First-principles data

r²SCAN+rVV10 gives a Cd substitutional on Cu (Cd$_\text{Cu}$) in MnCo$_{2}$CuN in P2/m (on 1 of 6 sublattice sites) (remark: doubtful: it includes the strain energy of another functional's geometry) a substitution energy E$_{sub}$ of 0.08 eV.

rVV10 gives a Sb substitutional on Se (Sb$_\text{Se}$) (site 1 of 3) in Nb$_{2}$W$_{2}$S$_{5}$Se$_{3}$ in Pm (on 1 of 6 sublattice sites) a substitution energy E$_{sub}$ of 1.88 eV.

SG4 predicts that P substituting for Si (site 3 of 5) in Ge3Si5 in P2/m (1 in 20) has a substitution energy E$_{sub}$ of 0.23 eV.

MACE-MPA-0 (machine-learned potential) predicts that a Zn substitutional on Cd (Zn$_\text{Cd}$) in CdHg$_{2}$STe$_{2}$ in Cm (on 1 of 6 sublattice sites) has a substitution energy E$_{sub}$ of -0.01 eV.

r²SCAN gives a Zn substitutional on Al (Zn$_\text{Al}$) (next to 3 Ag and 9 Al) in AgCuAl$_{2}$ in P3m1 (on 1 of 18 sublattice sites) a substitution energy E$_{sub}$ of 0.05 eV.

PBEsol predicts that In substituting for Ga (site 6 of 6) in Ga6NP2As3 in Pm (1 in 12) has a substitution energy E$_{sub}$ of 0.74 eV.

BEEF-vdW predicts that a Sn substitutional on Ga (Sn$_\text{Ga}$) (4-fold site) in Ca$_{2}$AgGa$_{3}$Ge$_{4}$ in C222 (on 1 of 9 sublattice sites) (remark: doubtful: it includes the strain energy of another functional's geometry) has a substitution energy E$_{sub}$ of 0.35 eV.

r²SCAN+D3(BJ) gives P substituting for S (site 1 of 4) in HfZrNb2S8 in C2/m (1 in 16) (remark: doubtful) a substitution energy E$_{sub}$ of 1.58 eV.

MACE-MPA-0+D3(BJ) (machine-learned potential) gives Ge substituting for In in CuHg2InS4 in Pmn21 (1 in 4) a substitution energy E$_{sub}$ of 1.07 eV.

SG4 gives Hf substituting for Sc in ScBiO4 in Cmmm (1 in 4) a substitution energy E$_{sub}$ of -1.63 eV.

PBEsol predicts that a Se substitutional on C (Se$_\text{C}$) (site 2 of 5) in Zr$_{2}$Ta$_{2}$MoC$_{5}$ in Imm2 (on 1 of 15 sublattice sites) (remark: doubtful: it relaxed to a cell whose proportions differ from the given one's by over 8%) has a substitution energy E$_{sub}$ of 1.05 eV.

PBEsol predicts that a Ca substitutional on Sr (Ca$_\text{Sr}$) (site 2 of 2) in Sr$_{3}$TaAl$_{2}$O$_{9}$ in P$\bar{3}$m1 (on 1 of 9 sublattice sites) has a substitution energy E$_{sub}$ of 0.23 eV.